Simulation summary

1. α-cristobalite SiO2(101) with OSi(CH3)3 and OH surface densities of 2.4 and 2.4 nm⁻², respectively, band of the symmetric Si-C stretch of CH3 bonded to Si (mixed with the symmetric Si-O stretch of O bonded to two Si; 4 modes per cell), 1.6 nm² cell: PBEsol (remark: not checked against measurements; one of several forms of this termination; less sure, as it couples to atoms that were held) IR intensity per cell from the dynamic dipole normal to the surface 17 km/mol